DFT results

In4As3Bi [No. 215]
functional: DFT-HSE06
remark: without LO-TO splitting
top zone-centre optical mode: 201 cm-1

MgAl3O [No. 221]
functional: DFT (LDA)
remark: without LO-TO splitting
top zone-centre optical mode: 247 cm-1

Na2BeGeSe3S [No. 1], -0.75% biaxial strain parallel to (001)
functional: DFT-PBEsol
remark: without LO-TO splitting
top zone-centre optical mode: 549 cm-1

ordered ZnS0.5Te0.5 [No. 156], -1.2% biaxial strain parallel to (11-20)
functional: DFT-PBEsol
remark: without LO-TO splitting
top zone-centre optical mode: 332 cm-1

CaFeCoP2 [No. 119], in the unit cell of BaFeCoP2
functional: MACE-MPA-0 (machine-learned potential)
remark: without LO-TO splitting
top zone-centre optical mode: 337 cm-1

SbSeCl [No. 12], +1% biaxial strain parallel to (100)
functional: r2SCAN+D3(BJ)
remark: without LO-TO splitting
top zone-centre optical mode: 230 cm-1

Ba2LuVO6 [No. 225]
functional: PET-OMAD-S (machine-learned potential)
remark: without LO-TO splitting
top zone-centre optical mode: 721 cm-1

SrMn2P2 [No. 164]
functional: DFT-r2SCAN
remark: doubtful: it relaxed to a cell whose proportions differ from the given one's by over 8%; without LO-TO splitting
top zone-centre optical mode: 273 cm-1

ScZrRuZn [No. 216]
functional: DFT-PBEsol
remark: without LO-TO splitting
top zone-centre optical mode: 236 cm-1

Ag2In [No. 63], +0.75% biaxial strain parallel to (001)
functional: DFT-HSE06
remark: without LO-TO splitting
top zone-centre optical mode: 154 cm-1

O1-nickel(IV) oxide [No. 164], shear strain of +3.6% between the [1-100] and [0001] directions
functional: HSE06+D3
remark: without LO-TO splitting
top zone-centre optical mode: 711 cm-1

BaZn2O3 [No. 71]
functional: MACE-MPA-0 (machine-learned potential)
remark: without LO-TO splitting
top zone-centre optical mode: 481 cm-1